First-principles data

Formula & Symmetry & System & Theory & Remark & Surface energy [J/m²] \\
\hline
rhombohedral Bi1 Ni1 Sn1(11-20) surface & R-3m & 8.5 Å thin film & HSE06 & doubtful: it includes the strain energy of another functional's geometry & 0.72 \\
KZnP & P63/mmc & (11-20) surface, 4.0 Å film & r2SCAN & - & 0.53 \\
orthorhombic Bi1 Mg5 Rh6(010) surface & Cmmm & 6.6 Å thin film & N12 & doubtful: it includes the strain energy of another functional's geometry & 1.83 \\
tetragonal Co1 Ni5(110) surface & P4/mmm & 3.5 Å thin film & PET-OMat-S (machine-learned potential) & - & 2.38 \\
TaNbCo & Fmmm & (110) surface, 6.4 Å film & HSE06 & doubtful: it includes the strain energy of another functional's geometry & 2.95 \\
tetragonal Al2 Ca3 O6(101) surface & I4/mmm & 10.8 Å thin film & r²SCAN+D4 & - & 1.18 \\
orthorhombic Pd1 Ta4(010) surface & Fmmm & 6.7 Å thin film & PET-OMat-S (machine-learned potential) & - & 2.28 \\
Nb4VGa3 & I4/mcm & (100) surface, 10.1 Å film & r2SCAN & - & 2.66 \\